Calculated properties

When oxygen incorporated on the sulfur sublattice (site 2 of 3) in monoclinic Sc6SeS5 (C2/m, #12) (substituted fraction x = 1/20) is calculated with DFT (LDA) (remark: doubtful: it includes the strain energy of another functional's geometry), the substitution energy E_sub is -0.88 eV.
We ran DFT (r2SCAN) on hydrogen incorporated on the oxygen sublattice in rhombohedral Zr3O (R-3c, #167) (substituted fraction x = 1/8) and found that its substitution energy E_sub is 5.55 eV.
We ran DFT (r2SCAN) on Cd2Zn2Hg2S5Te (P1) and found that its mh* (harmonic average over directions) is 0.285 mₑ and its energy of mixing ΔE_mix (reference states: Cd2Zn4S5Te and Cd2Hg4S5Te, both in space group P3) is 3.595 meV atom⁻¹.
When rhombohedral CdPbO3 (10-11) (R-3, #148) (film thickness 9.3 Å) is calculated with DFT (r2SCAN), the specific surface energy is 1.22 J/m^2.
We ran DFT (r2SCAN) on orthorhombic ScZr2NbC4 (Imma, #74) and found that its formation enthalpy is -0.90 eV per atom.
We ran DFT (r2SCAN) on vanadium incorporated on the titanium sublattice in anti-rutile Ti2N (25% V-doped) (remark: doubtful: the average over energy may be far from the value at the Fermi level itself, and can even change the other way) and found that its density of electronic states g(E) within roughly 0.4 eV on either side of the Fermi level is 0.553 states/eV per atom.
When tetragonal Ni3B (I-4, #82) is calculated with r²SCAN+rVV10, the formation enthalpy is -0.21 eV per atom. Experiment gives Ni3B (orthorhombic, Pnma) a formation enthalpy of -88.9 kJ/mol (298 K).
We ran DFT (LDA) on tetragonal CaCu2Al2 (I4/mmm, #139) (remark: doubtful) and found that its density of electronic states g(E) within roughly 0.2 eV on either side of the Fermi level is 0.458 states/eV per atom.
We ran HISS on Au substituting for Cu (site 2 of 2) in Ag5Cu3 (Pmm2) (1 in 12) and found that its density of electronic states g(E) within roughly 0.4 eV on either side of the Fermi level is 0.218 states/eV per atom.
We ran DFT (r2SCAN) on a neutral indium self-interstitial in monoclinic InGa3As4 (Pm, #6) (32-atom host supercell) (remark: doubtful: a label or description may not fit the structure that was computed) and found that its largest atomic shift in the host crystal is 2.511 Å.
We ran DFT (r2SCAN) on iron incorporated on the palladium sublattice (site 2 of 2) in trigonal PtPd3Te8 (P-3m1, #164) (substituted fraction x = 1/9) and found that its density of electronic states g(E) within roughly 0.4 eV on either side of the Fermi level is 0.451 states/eV per atom.
We ran DFT (LDA) on As substituting for Si (site 5 of 13) in Sn3Si13 (Cm) (1 in 26) (remark: doubtful: it includes the strain energy of another functional's geometry) and found that its substitution energy E_sub is 0.39 eV.
When bismuth incorporated on the tellurium sublattice in triclinic Sn3Te2S2 (P-1, #2) (substituted fraction x = 1/10) is calculated with hybrid DFT (HSE06) (remark: doubtful: it includes the strain energy of another functional's geometry), the substitution energy E_sub is 0.67 eV.
When a neutral Cd vacancy (site 4 of 5) in Cd5S4Se (Cm) (30-atom cell) is calculated with DFT-PBEsol (remark: doubtful: the moment doesn't fit the electron count, so bands are partly filled on this k-mesh), the total magnetization of the cell is 0.561 μB and the largest local magnetic moment (spin contribution) is 0.066 μB.
We ran DFT-PBEsol on TaRuRhGe (I-4m2) (remark: without LO-TO splitting) and found that its top zone-centre optical mode is 224 cm-1.
We ran DFT (r2SCAN) on a neutral missing rhodium atom in tetragonal CrIr2Rh (P4/mmm, #123) (32-atom host supercell) and found that its average outward displacement of the defect's nearest neighbors is -0.033 Å and its largest atomic shift in the host crystal is 0.040 Å.